DFT results

amorphous InGaZnO4, O atom (bonded to 2 In, 1 Ga and 1 Zn; 3.11 Å from the defect) at an O vacancy (charge 0; the missing O was bonded to 3 In and 1 Ga; nearest metals Ga at 1.8 Å, In at 2.0 Å, In at 2.3 Å, In at 2.6 Å and Ga at 3.6 Å) by HSE06 on r2SCAN geometries (remark: such values missed their lab check; a learned potential made the glass; it may ionize in a larger cell) → ¹⁷O NMR quadrupolar coupling parameter C_Q -1.01 MHz